DFT results

formula & system & method & remark & orders of magnitude in uptake-rate ratio, TiN(100) over Si$_3$N$_4$, at 150 °C & orders of magnitude in uptake-rate ratio, TiN(100) over Si$_3$N$_4$, at 250 °C \\
\hline
TiN(100) (bare) vs. a-Si$_3$N$_4$ (NH$_2$: 4.3 nm⁻², NH: 4.3 nm⁻²) & initial uptake of RuO4 after the inhibitor ethanol (100 Pa; a full layer wherever it stays), precursor partial pressure 10 Pa & transition-state theory on optB88-vdW//r2SCAN+rVV10 (no better than guessing on published processes) & r2SCAN+rVV10 missed its lab check on sticking probabilities; first steps on ideal surfaces, not a film's selectivity; one patch of a glass that a learned potential made; the slab has a lower form; this approach missed its lab check on selectivity; uptake on Si3N4 is rough; uptake on TiN(100) is rough & 7.9 & 7.3 \\